SevenNet-l3i5 (machine-learned potential) gives AgYAl4 (space group Immm) (remark: doubtful: it relaxed to a cell whose proportions differ from the given one's by over 8%) a shear modulus (Hill average) of 24.24 GPa, a Young's modulus (Hill average) of 65.03 GPa, a Poisson's ratio (Hill average) of 0.341, a longitudinal speed of sound in a polycrystal of 4.883 km/s, a transverse speed of sound in a polycrystal of 2.396 km/s and an elastic Debye temperature of 295.3 K.